{"formula": "polar orthorhombic (Pca21) Hf0.5Zr0.5O2 with Sc on 6.25% of the cation sites and H on 3.12% of the anion sites", "case": "stress-free, one quasi-random Hf15Zr15Sc2O62H2 cell, uniform polarization reversal with oxygen crossing the cation planes, through Pbcm", "xc": "r2SCAN+rVV10", "remark": "this method missed its lab check; real films switch at far lower fields", "ideal coercive field from the steepest point of the switching energy profile, forward [MV/cm]": 15.0, "E_c,int from the path's maximum slope, backward direction [MV/cm]": 14.8}
{"formula": "Ir", "sg": "Fm-3m", "case": "C-F pair (interstitial C and F off-centre on a vacant Ir site), 108-site supercell, 2.44 Å apart, sharing no host neighbours, C beside 5 Ir, F beside 3 Ir", "xc": "DFT-r2SCAN", "off-centre shift of fluorine relative to its lattice site [Å]": 0.70}
{"formula": "Ga-Zn-O in the amorphous phase (Ga:Zn at. ratio 2:1)", "case": "O atom (bonded to 1 Ga and 2 Zn; 3.52 Å from the defect) at interstitial H (charge -1; as a hydroxyl; nearest metals Ga at 2.4 Å, Zn at 2.7 Å, Ga at 2.8 Å, Ga at 3.0 Å and Ga at 3.0 Å)", "xc": "DFT-r2SCAN", "remark": "not checked against measurements; a learned potential made the glass; metals trap two of the electrons; without the cell's charged background, about 0.2 eV higher per unit of positive charge; with the core hole its sign may differ", "initial-state O 1s core-level shift (CLS) from the mean O binding energy in the defect-free film [eV]": -0.43, "O 1s binding energy shift in the initial-state approximation, relative to the same atom without the defect [eV]": -0.04}
{"formula": "non-crystalline InGaZnO4", "case": "Zn atom (with a share of the trapped electrons; neighbours O at 1.92, 1.99 and 2.04 Å; nearest metal Zn at 2.47 Å; 1.81 Å from the defect) at an O vacancy with one H 2.7 Å away (charge -1; as H on metal; the missing O was bonded to 1 In and 2 Zn; the metals nearest to the vacant site are Zn at 1.2 Å, Zn at 1.8 Å, In at 2.3 Å, Ga at 2.9 Å and Ga at 2.9 Å)", "xc": "HSE06 on r2SCAN geometries", "remark": "such values missed their lab check; a learned potential made the glass; metals trap two of the electrons, and in HSE06 such forms are almost never as stable as charge +1", "⁶⁷Zn C_Q [MHz]": -15.1, "EFG tensor asymmetry": 0.47}
{"formula": "adsorbate-free Ru(0001)", "case": "band of the symmetric C-H stretch of CH2 bonded to C and Zn (one mode per cell) at the reacting site after the step ZnEt2 → ZnEt* + Et*, A_cell = 1.0 nm²", "xc": "rev-vdW-DF2", "remark": "the product may have lower forms", "avg. bond length (stretching bonds) [Å]": 1.104}
{"formula": "zinc oxide", "case": "Si substitutional on O, Δμ_i = 0 for all elements, relative to the elemental phases", "xc": "DFT-HSE06", "remark": "not checked against measurements", "formation energy ΔE_f with the Fermi level at the center of the bandgap [eV]": 2.74, "lowest-formation-energy charge state at midgap [e]": 4, "defect formation energy at the valence band maximum (q = +4) [eV]": -2.35, "defect formation energy at the valence band maximum (q = +2) [eV]": 1.42}
{"formula": "excess argon atom in a-W2N", "case": "in one cell, at the most stable site, with nearby atoms N 2.49, W 2.51, N 2.59, N 2.75, N 2.85, N 2.87, W 2.94, W 3.10, W 3.12, W 3.14 Å away", "xc": "DFT-r2SCAN", "remark": "a most stable site has a host atom moved to another place, and a lower one may have been missed; a learned potential made the glass", "Bader charge on Ar [e]": -0.08, "partial atomic volume Ω_Ar (rough estimate) [Å³]": 16.4, "maximum host-atom displacement (N atom) [Å]": 2.35}
{"formula": "In-Ga-O in the amorphous phase (In:Ga at. ratio 1:5)", "case": "O atom (neighbours Ga at 1.95 Å (which has 4 O), Ga at 1.98 Å (5 O), Ga at 2.01 Å (5 O), Ga at 2.27 Å (5 O); 3.87 Å from the defect) at an O vacancy (charge +2; the missing O was bonded to 1 In and 2 Ga; nearest metals Ga at 2.4 Å, Ga at 2.6 Å, In at 2.6 Å, In at 3.0 Å and Ga at 3.1 Å), 1 eV broadening, energies calibrated against the measured ZnO peak", "xc": "LAK with a full core hole on r2SCAN geometries", "remark": "such values missed their lab check; a learned potential made the glass; includes a lasting rearrangement of the glass", "E_onset (O K-edge, σ = 0.25 Mb) [eV]": 532.55, "spectral centroid E_c of the oxygen K-edge absorption in the range 528 to 548 eV [eV]": 538.78, "O K-edge NEXAFS peak position (1st of 3) [eV]": 534.9, "energy position of oxygen K-edge XANES peak 2 of 3 [eV]": 541.4, "position of the 3rd of 3 oxygen K-edge X-ray absorption peaks [eV]": 546.1}
{"formula": "aluminum nitride", "case": "Cr substitutional on Al, total magnetic moment 4 μB for q = -1 and 5 μB for q = -2", "xc": "HISS + one-dimensional multiphonon theory with HSE06 coupling", "remark": "such values missed their lab check badly, and real capture can be far faster", "electron-capture cross section of the -1 charge state at 300 K, direct multiphonon process [cm²]": 6.5e-18}
{"formula": "single Hf atom on freestanding GaS monolayer with one S vacancy in the top S layer", "xc": "HSE06+rVV10 on r2SCAN+rVV10 geometries", "remark": "the same calculation in r2SCAN+rVV10 missed its lab check; a lower state that displaces an atom of the sheet isn't counted", "binding energy at the most stable site, relative to the free atom (positive = bound) [eV]": 5.20, "most favorable site energy, adatom on the perfect sheet as reference [eV]": -4.27}
{"formula": "hydroxylated m-HfO2(-111) slab carrying 2.3 terminal OH and 2.3 bridging OH groups per square nanometre", "case": "reaction O-H* + SiMeCl3 → O-SiMeCl2* + HCl (first ligand exchange), lateral cell size 1.31 nm²", "xc": "transition-state theory on rev-vdW-DF2//r2SCAN+rVV10", "remark": "r2SCAN+rVV10 missed its lab check on barriers; a lower path may exist", "log₁₀(k_f / s⁻¹) from the initial state, T = 400 °C": 8.1}
{"formula": "amorphous In-Ga-Zn-O (In:Ga:Zn = 1:2:1)", "case": "O atom (of a hydroxyl; neighbours Ga at 1.93 Å (which has 5 O), Ga at 1.93 Å (4 O); H at 0.970 Å; 0.97 Å from the defect) at interstitial H (charge +1; as a hydroxyl; nearest metals Ga at 2.5 Å, Ga at 2.5 Å, Zn at 2.9 Å, In at 3.0 Å and In at 4.0 Å), 1 eV broadening, energies calibrated against the measured ZnO peak", "xc": "LAK with a full core hole on r2SCAN geometries", "remark": "such values missed their lab check; a learned potential made the glass; includes a lasting rearrangement of the glass", "E_onset (O K-edge, σ = 0.25 Mb) [eV]": 533.85, "spectral centroid E_c of the oxygen K-edge absorption in the range 528 to 548 eV [eV]": 539.25, "O K-edge NEXAFS peak position (1st of 2) [eV]": 536.2, "energy position of oxygen K-edge XANES peak 2 of 2 [eV]": 538.9}
{"formula": "tantalum nitride", "sg": "P-62m", "case": "Ru diffusing by the vacancy mechanism, occupying the Ta lattice site, associated with a missing Ta atom", "xc": "DFT-r2SCAN", "remark": "not checked against measurements; may not be converged with the cell's size", "solute–vacancy binding enthalpy at 0 K (positive when the pair is bound) [eV]": 0.00}
{"formula": "Cl/α-cristobalite SiO2(101) at a coverage of 4.9 nm⁻²", "case": "etch step (*O)SiCl3 + HCl(g) + H2O(g) → *OH + H2O(g) + SiCl4(g) (HCl breaking the last Si-O back bond, with H2O as the proton's relay; once the site has reacted with 2 HCl), 1.63 nm² slab model", "xc": "HSE06-D3(BJ)//r2SCAN+rVV10 with a CCSD(T) cluster correction", "remark": "not checked against measurements", "pre-reaction coadsorption energy of the two molecules (negative values indicate binding) [eV]": -0.55, "overall reaction energy (isolated reactants to isolated products) [eV]": 0.55, "ΔE (separated reactants → adsorbed products) [eV]": -0.52, "E(both gaseous products desorbed) − E(both adsorbed) [eV]": 1.07}
{"formula": "zircon-type ZrSiO4", "case": "Y substitutional on Zr paired with a P substitutional on Si, charge 0, atom: O with 1 P at 1.53 Å, 1 Zr at 2.23 Å and 1 Y at 2.44 Å, 1.5 Å from the defect", "xc": "PBEsol ΔSCF on r2SCAN geometries", "remark": "such values missed their lab check", "ΔE_B(O 1s) relative to the perfect crystal [eV]": 0.85}
{"formula": "sinoite (disilicon dinitride oxide)", "case": "P substitutional on Si paired with a F substitutional on O, charge -1, spin 1/2, about C1 symmetry, nucleus: O with 2 Si at 1.59 to 1.62 Å, 2.84 Å from the atom with the most spin", "xc": "r2SCAN on HSE06 geometries", "remark": "this charge is never the stable one; in a test radical the isotropic part was over 25% off the all-electron value", "a_iso(¹⁷O) [MHz]": -28.9, "anisotropic part b of the ¹⁷O hyperfine interaction (A∥ = a_iso + 2b) [MHz]": -6.62}
{"formula": "t-Hf0.5Zr0.5O2 (100) slab in vacuum (P42/nmc, 8 cation layers)", "case": "indexed with a = 3.6 Å, b = 3.6 Å, c = 5.2 Å, Hf and Zr on alternating planes, each surface with 1 added O in peroxide form per 37 Å²", "xc": "r2SCAN+rVV10", "remark": "not checked against measurements; it may have no barrier to the lower form; only metastable", "interlayer separation Δz between cation planes 1 and 2 (plane 1 on the higher-vacuum-level side) [Å]": 1.460, "interlayer separation Δz between cation planes 2 and 3 (plane 1 on the higher-vacuum-level side) [Å]": 1.981, "interlayer separation Δz between cation planes 3 and 4 (plane 1 on the higher-vacuum-level side) [Å]": 1.720, "interlayer separation Δz between cation planes 4 and 5 (plane 1 on the higher-vacuum-level side) [Å]": 1.853, "interlayer separation Δz between cation planes 5 and 6 (plane 1 on the higher-vacuum-level side) [Å]": 1.716, "interlayer separation Δz between cation planes 6 and 7 (plane 1 on the higher-vacuum-level side) [Å]": 1.993}
{"formula": "Ti-doped antipolar orthorhombic Pbca ZrO2 with 12.5% of the cation sites occupied by Ti", "case": "in-plane lattice fixed to the polar phase's (001) plane at -2% biaxial strain, most stable orientation of this phase, one Zr28Ti4O64 special quasirandom structure", "xc": "r2SCAN+rVV10", "average QTAIM atomic charge of Ti [e]": 2.35, "average QTAIM atomic charge of Zr [e]": 2.69, "average QTAIM atomic charge of O [e]": -1.32}
{"formula": "adsorbate-free Pt(111)", "case": "reaction TiCl4 → TiCl3* + Cl* (dissociative adsorption), lateral cell area of 1.07 nm²", "xc": "r2SCAN+rVV10", "remark": "this method missed its lab check on barriers; its electronic state is in doubt", "activation energy from the adsorbed state [eV]": 0.32, "E_TS relative to separated reactants [eV]": -1.58, "reverse barrier [eV]": 0.29, "maximum uphill energy along the reaction pathway, from any state to any later one [eV]": 0.32}
{"formula": "hexagonal lanthanum oxide", "case": "Zr substitutional on La, charge 0, spin 1/2, about Cs symmetry, nucleus: Zr with 5 O at 2.06 to 2.17 Å, part of the defect and with the most spin", "xc": "DFT-HSE06", "remark": "not checked against measurements; this charge is never the stable one", "quadrupole interaction constant eQV_zz/h for zirconium-91 [MHz]": -67.1, "asymmetry parameter of the electric-field-gradient (EFG) tensor": 0.54}
{"formula": "Mg_2 cluster supported on a MoTe2 monolayer", "case": "energetically best arrangement flat on the substrate", "xc": "r2SCAN+rVV10", "shortest Mg-Mg distance in the cluster [Å]": 3.10, "distance to the nearest surface Te atom [Å]": 3.15, "overall charge state of the cluster from Bader charge analysis [e]": 1.07, "μ_spin(cluster), Hirshfeld [μ_B]": 0.0, "cluster–substrate binding energy excluding the relaxation of the detached cluster (positive = bound) [eV]": 1.00}
{"formula": "fluorinated bixbyite In2O3(111), with 3.4 F per nm²", "case": "ligand transfer F* + Ga(NMe2)3 → NMe2* + GaF(NMe2)2, which hands NMe2 to a top In atom (originally bonded to 3 O and 3 F), 1.78 nm² cell", "xc": "r2SCAN+rVV10", "remark": "its electronic state is in doubt; the product has a lower form", "new N–In bond length in the product [Å]": 2.29}
{"formula": "RuSi", "sg": "Pm-3m", "case": "Rh migration by the vacancy mechanism, on Ru's site, paired with a vacancy of Ru", "xc": "RPBE on r2SCAN geometries", "remark": "the same calculation in r2SCAN missed its lab check; an upper bound; sensitive to the numerical settings", "diffusion activation energy at constant vacancy concentration [eV]": 3.49}
{"formula": "Mo3Si", "sg": "Pm-3n", "case": "interstitial S, most stable site, S next to 1 Si and 4 Mo, host Si displaced off the lattice sites", "xc": "DFT-r2SCAN", "Bader charge on S [e]": -1.45, "Bader atomic volume of sulfur [Å³]": 14.4}
{"formula": "initially bare Al(100), after adsorbing 9.4 N per nm²", "case": "reaction NH3(g) → N(surface) + 3/2 H2(g), 1.27 nm² cell", "xc": "RPBE//r2SCAN+rVV10", "remark": "r2SCAN+rVV10 missed its lab check; a rebuilt layer, which a real surface needn't reach", "mean reaction energy between zero coverage and this coverage [eV]": -0.65}
{"formula": "a-SiO2/β-Ga2O3(001)", "case": "O atom (bonded to 1 Si at 1.64 Å and 2 Ga at 1.94 to 1.96 Å; 0.6 Å into the β-Ga2O3 from the interface) in a stack", "xc": "HSE06 ΔSCF", "remark": "atoms' shifts narrowly missed their lab check; one small model of the interface", "O 1s binding energy shift with respect to the average peak position within the β-Ga2O3 [eV]": 0.34}
{"formula": "the gas-phase ion-pair formation e⁻ + P(NEt2)2(OH) → P(NEt2)(OH)⁻ + NEt2⁺ (rearranged) + e⁻", "xc": "B2GP-PLYP-D3(BJ)//ωB97X-D3(BJ)", "remark": "not checked against measurements", "thermochemical threshold at 0 K [eV]": 7.60}
{"formula": "amorphous Al2O3 film on amorphous InGaZn4O7", "case": "added N atom (bonded to 2 O at 1.32 to 1.40 Å with an angle of 107°; 6.0 Å into the amorphous InGaZn4O7 from the interface) at N on O's site with added H (charge +5; spin moment 1 μB; 6.7 Å into the amorphous InGaZn4O7 from the interface) in a stack", "xc": "DFT-HSE06", "remark": "one small model of the interface; includes a wider rearrangement of the stack; an unsure alignment; atoms move off their sites", "ground-state N partial charge from intrinsic atomic orbitals [e]": 0.05}
{"formula": "non-defective Si-O bond near the SiO2-on-4H-SiC interface (polar faces, model 3)", "case": "0.2 Å into the amorphous SiO2 from interface 1, the Si face, (0001), of 4H-SiC against SiO2, total charge 0, reaction: Si-O + H2O → Si-OH + H-O", "xc": "RPBE + transition-state theory with a kT/h prefactor", "remark": "one path at one site in one model; a route with other bond changes is lower; HSE06 and r2SCAN have different tops; r2SCAN's zero-point terms may not suit the hybrids; not checked against measurements", "log10(k_forward [s⁻¹]), ZPE included, at 125 °C": -7.8, "log10(k_forward [s⁻¹]), ZPE included, at 400 °C": 0.9, "base-10 logarithm of the reverse rate constant (s⁻¹) including zero-point energy at 125 °C": -12.3, "base-10 logarithm of the reverse rate constant (s⁻¹) including zero-point energy at 400 °C": -1.8}
{"formula": "CaF2", "sg": "Fm-3m", "case": "interstitial H, net spin 0 μB at charge +1 and 1 μB at charge 0", "xc": "r2SCAN + one-dimensional multiphonon theory with HSE06 coupling", "remark": "one charge is never the lowest (negative U); one vibration describes it poorly; from an extrapolated curve; other routes probably dominate; such values missed their lab check badly, and real capture can be far faster", "electron-capture cross section of the +1 charge state at 300 K, direct multiphonon process [cm²]": 7.9e-22}
{"formula": "3C-SiC", "sg": "F-43m", "case": "Be on Si's site, 3C polytype, charge 0, spin 1, about C2v symmetry", "xc": "DD-PBE0 on HSE06 geometries", "net unpaired spin on all beryllium atoms combined [electrons]": 0.13, "net unpaired spin on all carbon atoms combined [electrons]": 1.77, "net unpaired spin on all silicon atoms combined [electrons]": 0.10}
{"formula": "CH3N* → CH2N* + H* on Al/Cu-terminated θ-CuAl2(101)", "xc": "r2SCAN+rVV10//rev-vdW-DF2", "remark": "not checked against measurements", "Δ_rE for separately adsorbed species [eV]": 0.41}